## CsAs3O8 [C2/c]
r²SCAN results
average on-site force constant of Cs: 25 N/m
average on-site force constant of As: 640 N/m
average on-site force constant of O: 283 N/m

## Sr3P2S8 [R-3c]
r2SCAN+rVV10 results
average on-site force constant of Sr: 74 N/m
average on-site force constant of P: 380 N/m
average on-site force constant of S: 144 N/m

## CaVTeO6 [P-31c]
r²SCAN results
average on-site force constant of Ca: 97 N/m
average on-site force constant of V: 389 N/m
average on-site force constant of Te: 714 N/m
average on-site force constant of O: 228 N/m

## Ag2Al2TeSe3 [C2]
r2SCAN+rVV10 results
average on-site force constant of Ag: 49 N/m
average on-site force constant of Al: 162 N/m
average on-site force constant of Te: 133 N/m
average on-site force constant of Se: 135 N/m

## MgAl2Te2Se2 [P1]
r2SCAN+rVV10 results
average on-site force constant of Mg: 86 N/m
average on-site force constant of Al: 155 N/m
average on-site force constant of Te: 115 N/m
average on-site force constant of Se: 123 N/m

## ThB4O8 [C2/c]
r²SCAN results
average on-site force constant of Th: 264 N/m
average on-site force constant of B: 515 N/m
average on-site force constant of O: 396 N/m

## orthorhombic perovskite SmRhO3
r²SCAN results
average on-site force constant of Sm: 216 N/m
average on-site force constant of Rh: 442 N/m
average on-site force constant of O: 199 N/m

## MnHfSnO6 [P4_2nm]
r2SCAN+U results
average on-site force constant of Mn: 420 N/m
average on-site force constant of Hf: 341 N/m
average on-site force constant of Sn: 398 N/m
average on-site force constant of O: 230 N/m

## La2SnS5 [Pbam]
r²SCAN results
average on-site force constant of La: 113 N/m
average on-site force constant of Sn: 146 N/m
average on-site force constant of S: 100 N/m

## Ho6WO12 [R-3]
r²SCAN results
average on-site force constant of Ho: 255 N/m
average on-site force constant of W: 547 N/m
average on-site force constant of O: 200 N/m

## FePd2O6 [P-31m]
r2SCAN+rVV10 results
average on-site force constant of Fe: 282 N/m
average on-site force constant of Pd: 582 N/m
average on-site force constant of O: 216 N/m

## delafossite AgCrO2
r2SCAN+U results
average on-site force constant of Ag: 138 N/m
average on-site force constant of Cr: 375 N/m
average on-site force constant of O: 237 N/m